Simulation summary

| Formula | Method | Remark | Result |
|---|---|---|---|
| YSe on BeTe(110) | r²SCAN with HSE06 band edges | this method failed its lab check | n-type SBH 1.80 eV; p-type SBH 0.61 eV |
| film of Er on Ga₂AsP(110) | r²SCAN | - | interface energy -2.57 J m-2 |